DFT results

compound	space group	method	result
As₂Fr₄S₅	Cm, No. 8	r²SCAN+rVV10	mean atoms-in-molecules (AIM) charge on Fr 0.82 e; mean atoms-in-molecules (AIM) charge on As 0.74 e; mean atoms-in-molecules (AIM) charge on S -0.95 e
Sc₁₃Zr₃	Amm2, No. 38	r2SCAN	mean atoms-in-molecules (AIM) charge on Sc 0.58 e; mean atoms-in-molecules (AIM) charge on Zr -2.37 e
LaPt₄Zn₆	P-6m2, No. 187	r2SCAN	mean atoms-in-molecules (AIM) charge on La 1.70 e; mean atoms-in-molecules (AIM) charge on Pt -1.11 e; mean atoms-in-molecules (AIM) charge on Zn 0.46 e
NiRu₂Sc₃	Cmmm, No. 65	r2SCAN	mean atoms-in-molecules (AIM) charge on Sc 1.48 e; mean atoms-in-molecules (AIM) charge on Ni -1.24 e; mean atoms-in-molecules (AIM) charge on Ru -1.61 e
NbSeTa	P4/nmm, No. 129	r²SCAN+rVV10	mean atoms-in-molecules (AIM) charge on Ta 0.23 e; mean atoms-in-molecules (AIM) charge on Nb 0.72 e; mean atoms-in-molecules (AIM) charge on Se -0.95 e
Ca4SbAsI2	P2/m	r²SCAN+rVV10	mean atoms-in-molecules (AIM) charge on Ca 1.44 e; mean atoms-in-molecules (AIM) charge on Sb -1.98 e; mean atoms-in-molecules (AIM) charge on As -2.05 e; mean atoms-in-molecules (AIM) charge on I -0.87 e
F₇Fr₂KMn₂	I4/mmm, No. 139	r²SCAN+U	mean atoms-in-molecules (AIM) charge on Fr 0.92 e; mean atoms-in-molecules (AIM) charge on K 0.91 e; mean atoms-in-molecules (AIM) charge on Mn 1.64 e; mean atoms-in-molecules (AIM) charge on F -0.86 e
Ba₃O₆Sb₂	P-1, No. 2	r2SCAN	mean atoms-in-molecules (AIM) charge on Ba 1.59 e; mean atoms-in-molecules (AIM) charge on Sb 1.72 e; mean atoms-in-molecules (AIM) charge on O -1.37 e
Ca₅N₆Ti₂	P-1, No. 2	r2SCAN	mean atoms-in-molecules (AIM) charge on Ca 1.44 e; mean atoms-in-molecules (AIM) charge on Ti 1.92 e; mean atoms-in-molecules (AIM) charge on N -1.84 e
CaZrZn17	R3m	r2SCAN	mean atoms-in-molecules (AIM) charge on Ca 1.34 e; mean atoms-in-molecules (AIM) charge on Zr 1.44 e; mean atoms-in-molecules (AIM) charge on Zn -0.16 e
BrCdI₂K	P2₁/m, No. 11	r²SCAN+rVV10	mean atoms-in-molecules (AIM) charge on K 0.84 e; mean atoms-in-molecules (AIM) charge on Cd 0.95 e; mean atoms-in-molecules (AIM) charge on I -0.55 e; mean atoms-in-molecules (AIM) charge on Br -0.70 e
Ge₃Sc	Cmcm, No. 63	r2SCAN	mean atoms-in-molecules (AIM) charge on Sc 1.51 e; mean atoms-in-molecules (AIM) charge on Ge -0.50 e
ZrTi2Pd4As4	Pm	r2SCAN	mean atoms-in-molecules (AIM) charge on Zr 1.68 e; mean atoms-in-molecules (AIM) charge on Ti 1.48 e; mean atoms-in-molecules (AIM) charge on Pd -0.42 e; mean atoms-in-molecules (AIM) charge on As -0.74 e
As₂PtZr₆	P-62m, No. 189	r2SCAN	mean atoms-in-molecules (AIM) charge on Zr 1.06 e; mean atoms-in-molecules (AIM) charge on Pt -2.59 e; mean atoms-in-molecules (AIM) charge on As -1.89 e
Na3SrEu2Sb2As	Amm2	r²SCAN+rVV10	mean atoms-in-molecules (AIM) charge on Na 0.77 e; mean atoms-in-molecules (AIM) charge on Sr 1.37 e; mean atoms-in-molecules (AIM) charge on Eu 1.26 e; mean atoms-in-molecules (AIM) charge on Sb -2.04 e; mean atoms-in-molecules (AIM) charge on As -2.12 e
CFLaN₂	Cmcm, No. 63	r2SCAN	mean atoms-in-molecules (AIM) charge on La 2.25 e; mean atoms-in-molecules (AIM) charge on C 1.77 e; mean atoms-in-molecules (AIM) charge on N -1.60 e; mean atoms-in-molecules (AIM) charge on F -0.82 e
AgCuO₂	C2/m, No. 12	r2SCAN	mean atoms-in-molecules (AIM) charge on Ag 0.70 e; mean atoms-in-molecules (AIM) charge on Cu 1.25 e; mean atoms-in-molecules (AIM) charge on O -0.97 e
Mg3Rh5	Cmmm	r2SCAN	mean atoms-in-molecules (AIM) charge on Mg 1.59 e; mean atoms-in-molecules (AIM) charge on Rh -0.96 e
CuLa₄Ru	C2/c, No. 15	r2SCAN	mean atoms-in-molecules (AIM) charge on La 0.77 e; mean atoms-in-molecules (AIM) charge on Ru -1.59 e; mean atoms-in-molecules (AIM) charge on Cu -1.47 e
As₂CoTi₅	I4/mcm, No. 140	r2SCAN	mean atoms-in-molecules (AIM) charge on Ti 1.08 e; mean atoms-in-molecules (AIM) charge on Co -1.78 e; mean atoms-in-molecules (AIM) charge on As -1.82 e
BeCu₂GeSe₄	I-42m, No. 121	r2SCAN	mean atoms-in-molecules (AIM) charge on Cu 0.42 e; mean atoms-in-molecules (AIM) charge on Be 1.63 e; mean atoms-in-molecules (AIM) charge on Ge 0.97 e; mean atoms-in-molecules (AIM) charge on Se -0.86 e
C3H9F5OSiTe	P21/c	r²SCAN+rVV10	mean atoms-in-molecules (AIM) charge on H 0.05 e; mean atoms-in-molecules (AIM) charge on Si 3.02 e; mean atoms-in-molecules (AIM) charge on C -0.83 e; mean atoms-in-molecules (AIM) charge on O -1.36 e; mean atoms-in-molecules (AIM) charge on Te 3.80 e; mean atoms-in-molecules (AIM) charge on F -0.67 e
F₄FeSr	I4/mcm, No. 140	r²SCAN+U	mean atoms-in-molecules (AIM) charge on Sr 1.73 e; mean atoms-in-molecules (AIM) charge on Fe 1.57 e; mean atoms-in-molecules (AIM) charge on F -0.83 e
AlP₂Pd₈	C2/m, No. 12	r2SCAN	mean atoms-in-molecules (AIM) charge on Pd -0.23 e; mean atoms-in-molecules (AIM) charge on Al 1.69 e; mean atoms-in-molecules (AIM) charge on P 0.07 e
AgC₂Rb	P4/mmm, No. 123	r2SCAN	mean atoms-in-molecules (AIM) charge on Rb 0.84 e; mean atoms-in-molecules (AIM) charge on Ag 0.27 e; mean atoms-in-molecules (AIM) charge on C -0.56 e
BaAg2Zn	R-3m	r2SCAN	mean atoms-in-molecules (AIM) charge on Ba 1.24 e; mean atoms-in-molecules (AIM) charge on Ag -0.62 e; mean atoms-in-molecules (AIM) charge on Zn 0.00 e
HfTaMoO6	P-31c	r²SCAN+U	mean atoms-in-molecules (AIM) charge on Hf 2.69 e; mean atoms-in-molecules (AIM) charge on Ta 2.99 e; mean atoms-in-molecules (AIM) charge on Mo 2.08 e; mean atoms-in-molecules (AIM) charge on O -1.29 e
AmLiO₄Si	P2₁/c, No. 14	r2SCAN	mean atoms-in-molecules (AIM) charge on Li 0.90 e; mean atoms-in-molecules (AIM) charge on Am 2.14 e; mean atoms-in-molecules (AIM) charge on Si 3.30 e; mean atoms-in-molecules (AIM) charge on O -1.59 e
Ag₂BaSe₂SiTe₂	C2, No. 5	r²SCAN+rVV10	mean atoms-in-molecules (AIM) charge on Ag 0.21 e; mean atoms-in-molecules (AIM) charge on Ba 1.46 e; mean atoms-in-molecules (AIM) charge on Si 1.61 e; mean atoms-in-molecules (AIM) charge on Te -0.68 e; mean atoms-in-molecules (AIM) charge on Se -1.07 e
YNb3S6	P63/mcm	r2SCAN	mean atoms-in-molecules (AIM) charge on Y 2.02 e; mean atoms-in-molecules (AIM) charge on Nb 1.52 e; mean atoms-in-molecules (AIM) charge on S -1.10 e
O₄PRh	Imma, No. 74	r2SCAN	mean atoms-in-molecules (AIM) charge on Rh 1.52 e; mean atoms-in-molecules (AIM) charge on P 3.85 e; mean atoms-in-molecules (AIM) charge on O -1.34 e
Sc2HfRh3	P4/mmm	r2SCAN	mean atoms-in-molecules (AIM) charge on Sc 1.58 e; mean atoms-in-molecules (AIM) charge on Hf 1.66 e; mean atoms-in-molecules (AIM) charge on Rh -1.61 e